Crystal & Symmetry & System & Theory & Remark & Result \\
\hline
the gas-phase abstraction NbBr5 + H → NbBr4 + HBr & - & - & ωB97M-V//ωB97X-D3(BJ) & this method missed its lab check on activation energies & ΔH‡ (298 K, doublet path, vs. separated reactants) 7.2 kJ mol⁻¹ \\
CO2 adsorbed on Mo/Si-terminated tetragonal MoSi2(110) & - & - & detailed balance with unit sticking on rev-vdW-DF2 & this method missed its lab check on binding energies & log10 of the rate constant for desorption in s⁻¹ at 200 °C 6.8; log10 of the rate constant for desorption in s⁻¹ at 300 °C 8.5; log10 of the rate constant for desorption in s⁻¹ at 400 °C 9.7 \\
amorphous Al$_2$O$_3$ with 7.2×10¹⁴ OH/cm² & - & reaction [C5H7O2]* + MoO2Cl2 → Cl* + [C5H7O2]MoO2Cl* at a full inhibitor layer of acetylacetone (enol) (bound by Hacac + OH* → C5H7O2* + H2O; 3.6 per nm²), surface cell area 1.11 nm², p = 10 Pa & transition-state theory on optB88-vdW//r2SCAN+rVV10 & not checked against measurements; from a constrained structure, not a true saddle; one patch of a glass that a learned potential made; the slab has a lower form; with estimated vibrations & log10(k/s⁻¹) from the adsorbed state at 400 °C 3.3 \\
InGaZnO$_4$ in a low-density amorphous state at 5.53 g/cm³ & - & O atom (bonded to 1 In, 1 Ga and 2 Zn at 1.90 to 2.18 Å), melt-quench model no. 7, without defects & HSE06 on r2SCAN geometries & such values missed their lab check; a learned potential made the glass; the sign means little, as η is near 1 & oxygen-17 quadrupolar coupling C_Q 1.92 MHz \\
GaN (P63mc) at a doping level of 1.2×10²¹ cm⁻³ (2.78% substitution of Ga by Be) & - & without spin-orbit coupling, periodic arrangement of neutral dopant atoms, undoped bulk r2SCAN cell dimensions & TASK on r2SCAN geometries & the same calculation in HSE06 missed its lab check & c-axis optical mass m*$_{opt}$ (undoped host, rigid bands, same hole concentration) 1.40 mₑ; hole optical effective mass perpendicular to c from the rigid bands of the pristine host at equal carrier density 1.39 mₑ \\
phosphosilicate glass with one P to eight Si (modelled as Si32P4O74) & - & one He atom, at one cell's lowest site, centred 2.95 Å from the nearest atom of the undisturbed glass, closest contact He to O 2.96 Å, at rest & r2SCAN+rVV10 & the glass is a bond-switching model & highest harmonic frequency of the guest (host atoms fixed) 140 cm⁻¹; harmonic vibrational frequency of the guest's 2nd highest mode with the glass atoms frozen 100 cm⁻¹ \\
chlorine at the (001) twist boundary (Σ5) of fcc rhodium & - & 1.38 solute atoms/nm² & r2SCAN meta-GGA & this method missed its lab check & segregation energy at the most stable site, relative to the most stable site in bulk Rh (negative = bound) -1.54 eV \\
4H-silicon carbide & P6$_3$mc & V$_\text{Si}$–F$_\text{C}$ center, Si at the h site, C at the k site, total moment 2 μB for q = +1 and 1 μB for q = 0, metastable geometry for q = 0 & r2SCAN meta-GGA & such values missed their lab check & ΔE$_{rel}$ at q = +1, initial geometry q = 0 0.32 eV; S (q = +1, from the q = 0 geometry) 4.9; effective vibrational quantum ħΩ at charge +1 along the generalized coordinate Q between charge states +1 and 0 55 meV; ΔE$_{rel}$ at q = 0, initial geometry q = +1 0.32 eV; S (q = 0, from the q = +1 geometry) 4.6; effective vibrational quantum ħΩ at charge 0 along the generalized coordinate Q between charge states +1 and 0 59 meV \\